{"compound": "(100)-oriented orthorhombic ordered SnS₀.₅Se₀.₅ surface", "space_group": "Pmn2₁", "system": "6.2 Å film", "method": "MACE-MPA-0 (machine-learned potential)", "E_surf [J m-2]": 0.38}
{"compound": "Ge2N2O", "space_group": "Cmc21", "system": "(010) surface, 5.8 Å film", "method": "DFT (PBE)", "ionization potential (IP) [eV]": 6.41}
{"compound": "(112̄0)-oriented trigonal InGaAlN₃ surface", "space_group": "P3m1", "system": "8.1 Å film", "method": "PET-OMAD-S+D3(BJ) (machine-learned potential)", "E_surf [J m-2]": 2.00}
{"compound": "monoclinic Sc₂GaAlO₆", "space_group": "Cm", "system": "neutral Sc monovacancy (VSc) (6-fold site), 30-atom cell, from the pure elements", "method": "r2SCAN meta-GGA", "E_form [eV]": 12.20}
{"compound": "tetragonal Li₅CuO₂S", "space_group": "P4/mmm", "system": "As replacing S (AsS), 1 in 4", "method": "SevenNet-0 (machine-learned potential)", "substitution energy [eV]": 2.39}
{"compound": "orthorhombic YVSi₂", "space_group": "Pmc2₁", "method": "DFT (PBE)", "remark": "doubtful", "mean density of states in a window of roughly ±0.2 eV centred on EF [states/eV per atom]": 0.415}
{"compound": "(100)-oriented orthorhombic TiWO₅ surface", "space_group": "Pmn2₁", "system": "5.7 Å film", "method": "DFT (PBEsol)", "computed energy gap [eV]": 1.66}
{"compound": "(110)-oriented orthorhombic Fe₂PtNi surface", "space_group": "Pmmm", "system": "8.5 Å film", "method": "optB88-vdW", "mean density of states in a window of roughly ±0.2 eV centred on EF [states/eV per atom]": 0.851, "spin polarization around the Fermi energy [%]": -59.82, "largest on-site spin moment [Bohr magnetons]": 2.932}